## columbium (Nb) (Im-3m), neutral interstitial B, 32-atom cell
rev-vdW-DF2 results
D(E) averaged from about 0.4 eV below to about 0.4 eV above E_F: 1.191 states/eV per atom

## InGa2Al3P6 (Cm), neutral In on the Ga site (site 2 of 2), 36-atom cell, from the pure elements
DFT-PBEsol results
ΔE_f: 0.52 eV

## Pb7SbS8 (Cm), close pair
DFT-PBEsol results
remark: doubtful
binding energy E_b of the defect pair (negative for attraction): 0.041 eV

## Al2TeSe, sheet
DFT-r2SCAN results
unit-cell parameter a: 3.929 Å
thickness t measured between outermost atomic centres: 4.966 Å

## lithium metagallate (LiGaO2) (P4_12_12)
DFT-PBEsol results
remark: doubtful
direction-averaged hole mass m_h (harmonic mean): 1.545 m_e

## TiVO4 (Cmmm), Nb substituting for V, 1 in 4
DFT-PBEsol results
unit-cell parameter a: 6.487 Å
b lattice parameter: 6.540 Å
unit-cell edge length c: 2.917 Å
average bond length at the dopant site (6 nearest neighbors): 1.977 Å
ΔV_atom/V_atom: 2.739 %

## vanadium(IV) selenide (VSe2) (P-3m1), neutral interstitial B, under +1.5% of biaxial strain in the (0001) plane, 24-atom cell, V-rich
SevenNet-0 (machine-learned potential) results
remark: doubtful: it includes the strain energy of another functional's geometry
ΔE_f: 0.46 eV

## titanium orthosilicate (TiSiO4) (Cmmm), (100) face, 9.4 Å film
HSEsol results
calculated E_g (direct): 2.101 eV

## HfZrSeS5, 2D sheet
DFT-PBE results
ionisation energy: 5.73 eV

## CdMg4SeTe4 (R-3m), neutral interstitial Li, 30-atom cell, from the pure elements
rev-vdW-DF2 results
remark: doubtful: it includes the strain energy of another functional's geometry
ΔE_f: -0.63 eV

## Si4GeC3 (P-43m), N substituting for Ge, 1 in 4
DFT-PBEsol results
remark: doubtful: it includes the strain energy of another functional's geometry
substitution energy E_sub: -4.77 eV

## In2GaAsSb2 (Imm2), (010) face, 13.5 Å film
RPBE results
ionisation energy: 4.26 eV